{"compound": "amorphous HfO2 film surface with an areal OH density of 6.7/nm²", "system": "reaction O-H* + CoCp2 → O-Co(C5H5)* + CpH (CoCp2 = bis(cyclopentadienyl)cobalt), 1.19 nm² supercell, gas pressure 10 Pa", "method": "transition-state theory on rev-vdW-DF2//r2SCAN+rVV10", "remark": "this method missed its lab check on sticking probabilities; a spin crossing wasn't calculated; one patch of a glass that a learned potential made", "Arrhenius activation energy for reaction from the adsorbed state (250 °C) [eV]": 1.44, "log10 k_fwd (k_fwd in s⁻¹, adsorbed reactant) at 250 °C": -1.6, "log10(k_rev/s⁻¹) at 250 °C": 6.6, "log10 of the reactive sticking probability at 250 °C": -11.1}
{"compound": "W(110) with a (2×1) array of threefold-coordinated O adatoms at a coverage of 0.5 ML", "system": "reaction Ru(EtCp)2 → C14H17Ru* + H* (by C-H scission, on the surface's metal atoms; Ru(EtCp)2 = bis(ethylcyclopentadienyl)ruthenium) at a full inhibitor layer of aniline (bound by aniline → C6H6N* + ½ H2; 3.5 per nm²), 1.70 nm² supercell, gas pressure 10 Pa", "method": "transition-state theory on rev-vdW-DF2//r2SCAN+rVV10", "remark": "not checked against measurements; an unconfirmed saddle; the inhibitors move aside, over an unknown barrier; with estimated vibrations", "Arrhenius activation energy for reaction from the adsorbed state (250 °C) [eV]": 2.44, "log10 k_fwd (k_fwd in s⁻¹, adsorbed reactant) at 250 °C": -10.1, "log10(k_rev/s⁻¹) at 250 °C": 11.3, "log10 of the reactive sticking probability at 250 °C": -25.1}
{"compound": "amorphous SiO2 with 4.1 OH per nm²", "system": "reaction C2F3O2* + H2 → CF3COOH + H* at a full inhibitor layer of CF3COOH (bound by CF3COOH + OH* → C2O2F3* + H2O; 3.4 per nm²), 1.45 nm² cell, gas at 10 Pa", "method": "transition-state theory on HSE06-D3(BJ)//r2SCAN+rVV10", "remark": "r2SCAN+rVV10 missed its lab check on layers' densities and losses; one patch of a glass that a learned potential made; the slab has a lower form", "Arrhenius activation energy for reaction from the adsorbed state (250 °C) [eV]": 1.86, "log10 k_fwd (k_fwd in s⁻¹, adsorbed reactant) at 250 °C": -8.4, "log10(k_rev/s⁻¹) at 250 °C": 0.7, "log10 of the reactive sticking probability at 250 °C": -20.9}